a single Cu adatom on Ir(111) under 1.5% of biaxial compression by transition-state theory on PBEsol with r²SCAN+rVV10's prefactor (remark: not checked against measurements; only a scale, as the barrier is under 3 kT) -> adatom hop rate per path along the easy diffusion direction at 400 °C 1.5e+11 s⁻¹
single Ru adatom on Ru(0001) under 1.5% biaxial compressive strain by transition-state theory on PBEsol with r²SCAN+rVV10's prefactor (remark: not checked against measurements; functionals disagree on its spin) -> adatom hop rate per path along the easy diffusion direction at 25 °C 4500 s⁻¹, adatom hop rate per path along the easy diffusion direction at 100 °C 260000 s⁻¹, adatom hop rate per path along the easy diffusion direction at 250 °C 2.7e+07 s⁻¹, adatom hop rate per path along the easy diffusion direction at 400 °C 3.5e+08 s⁻¹
single Ru adatom on the Cu(100) surface whose outermost layer is one-quarter Mo by transition-state theory on RPBE with PBEsol's prefactor (remark: not checked against measurements; the program warned about an electronic state; the added element's arrangement is assumed) -> adatom hop rate per path along the easy diffusion direction at 25 °C 2.3e-07 s⁻¹, adatom hop rate per path along the easy diffusion direction at 100 °C 0.0019 s⁻¹, adatom hop rate per path along the easy diffusion direction at 250 °C 58 s⁻¹, adatom hop rate per path along the easy diffusion direction at 400 °C 18000 s⁻¹
single Ni adatom on Ni(111) under 1.5% biaxial compressive strain by transition-state theory on RPBE (remark: not checked against measurements; only a scale, as the barrier is under 3 kT) -> adatom hop rate per path along the easy diffusion direction at 100 °C 1.4e+11 s⁻¹, adatom hop rate per path along the easy diffusion direction at 250 °C 3e+11 s⁻¹, adatom hop rate per path along the easy diffusion direction at 400 °C 4.8e+11 s⁻¹
single Ag atom adsorbed on the H-passivated Si(100)-2×1 surface with one H per dimer atom by transition-state theory on rev-vdW-DF2 with r²SCAN+rVV10's prefactor (remark: the same calculation in r2SCAN+rVV10 missed its lab check on barriers; it lies within the top layers, so is no ordinary adatom) -> adatom hop rate per path along the easy diffusion direction at 25 °C 3.3e+10 s⁻¹
single Cu adatom on monolayer h-BN by transition-state theory on PBEsol with r²SCAN+rVV10's prefactor (remark: the same calculation in r2SCAN+rVV10 missed its lab check on barriers) -> adatom hop rate per path along the easy diffusion direction at 25 °C 1.4e+10 s⁻¹, adatom hop rate per path along the easy diffusion direction at 100 °C 3.8e+10 s⁻¹
a single W adatom on bare TiN(100) by transition-state theory on r²SCAN+rVV10 (remark: this method missed its lab check on barriers; the program warned about an electronic state) -> adatom hop rate per path along the easy diffusion direction at 25 °C 140 s⁻¹, adatom hop rate per path along the easy diffusion direction at 100 °C 14000 s⁻¹, adatom hop rate per path along the easy diffusion direction at 250 °C 2.6e+06 s⁻¹, adatom hop rate per path along the easy diffusion direction at 400 °C 4.8e+07 s⁻¹
single adatom of Rh on a one-layer-thick MoS₂ sheet by transition-state theory on HSE06//r²SCAN+rVV10 with r²SCAN+rVV10's prefactor (remark: the same calculation in r2SCAN+rVV10 missed its lab check on barriers) -> adatom hop rate per path along the easy diffusion direction at 25 °C 31 s⁻¹, adatom hop rate per path along the easy diffusion direction at 100 °C 5700 s⁻¹, adatom hop rate per path along the easy diffusion direction at 250 °C 2.1e+06 s⁻¹, adatom hop rate per path along the easy diffusion direction at 400 °C 5.7e+07 s⁻¹
gold adatom on palladium (111) by transition-state theory on RPBE with PBEsol's prefactor (remark: the same calculation in r2SCAN+rVV10 missed its lab check on barriers; the slab's magnetism may be an artefact; only a scale, as the barrier is under 3 kT) -> adatom hop rate per path along the easy diffusion direction at 250 °C 1.1e+11 s⁻¹, adatom hop rate per path along the easy diffusion direction at 400 °C 2e+11 s⁻¹
isolated Pd adatom on one pseudomorphic Pd layer grown on W(110) by transition-state theory on RPBE with r²SCAN+rVV10's prefactor (remark: not checked against measurements; the added element's arrangement is assumed) -> adatom hop rate per path along the easy diffusion direction at 25 °C 9.2e+07 s⁻¹, adatom hop rate per path along the easy diffusion direction at 100 °C 6.5e+08 s⁻¹, adatom hop rate per path along the easy diffusion direction at 250 °C 6.1e+09 s⁻¹, adatom hop rate per path along the easy diffusion direction at 400 °C 2.1e+10 s⁻¹
isolated Co adatom on Mo(110) with 0.25 ML of Co substituted into the surface layer by transition-state theory on PBEsol (remark: not checked against measurements; the added element's arrangement is assumed) -> adatom hop rate per path along the easy diffusion direction at 25 °C 0.12 s⁻¹, adatom hop rate per path along the easy diffusion direction at 100 °C 60 s⁻¹, adatom hop rate per path along the easy diffusion direction at 250 °C 73000 s⁻¹, adatom hop rate per path along the easy diffusion direction at 400 °C 3.7e+06 s⁻¹
W_1 on clean MgO(100) by transition-state theory on rev-vdW-DF2 with r²SCAN+rVV10's prefactor (remark: the same calculation in r2SCAN+rVV10 missed its lab check on barriers; assumes that the spin changes freely along the path) -> adatom hop rate per path along the easy diffusion direction at 25 °C 1.6e-06 s⁻¹, adatom hop rate per path along the easy diffusion direction at 100 °C 0.0083 s⁻¹, adatom hop rate per path along the easy diffusion direction at 250 °C 140 s⁻¹, adatom hop rate per path along the easy diffusion direction at 400 °C 30000 s⁻¹